Computed values

1. Ni<sub>3</sub>Sn<sub>4</sub> deposited on 4H-SiC (0001): r²SCAN interfacial energy γ 1.63 J/m²
2. P-4m2 Si3Ge(112) [diamond structure (110)] on I-42d CuInS2(110): HSE06 (remark: not checked against measurements) E<sub>v</sub>(Si<sub>3</sub>Ge) - E<sub>v</sub>(CuInS<sub>2</sub>) 0.68 eV, E<sub>c</sub>(Si<sub>3</sub>Ge) - E<sub>c</sub>(CuInS<sub>2</sub>) 0.32 eV
3. Al<sub>2</sub>O<sub>3</sub> covered by Bi<sub>3</sub>Ti: r²SCAN (remark: a learned potential made the glass; this method failed a lab check: effective work function on HfO₂) Φ<sub>m</sub>,eff 4.241 eV
4. junction between β-Al<sub>0.5</sub>In<sub>0.25</sub>Ga<sub>1.25</sub>O<sub>3</sub> and β-Al<sub>0.75</sub>In<sub>0.5</sub>Ga<sub>0.75</sub>O<sub>3</sub>, strained to β-Al<sub>0.75</sub>In<sub>0.5</sub>Ga<sub>0.75</sub>O<sub>3</sub> (−201): a dielectric-dependent hybrid with spin–orbit coupling E<sub>c</sub>(β-Al<sub>0.75</sub>In<sub>0.5</sub>Ga<sub>0.75</sub>O<sub>3</sub>) - E<sub>c</sub>(β-Al<sub>0.5</sub>In<sub>0.25</sub>Ga<sub>1.25</sub>O<sub>3</sub>) 0.026 eV, theoretical energy gap of β-Al<sub>0.5</sub>In<sub>0.25</sub>Ga<sub>1.25</sub>O<sub>3</sub> 5.001 eV, theoretical energy gap of β-Al<sub>0.75</sub>In<sub>0.5</sub>Ga<sub>0.75</sub>O<sub>3</sub> 4.957 eV